DFT results

Within DFT-r2SCAN, CuAu$_{5}$Si [P4/mmm, No. 123] (element: Au) is found to have an electric quadrupole splitting (QS) of ¹⁹⁷Au of 0.77 mm/s.

Within DFT-r2SCAN, LaAu$_{2}$ [P6/mmm, No. 191] (element: Au) is found to have an electric quadrupole splitting (QS) of ¹⁹⁷Au of 3.98 mm/s.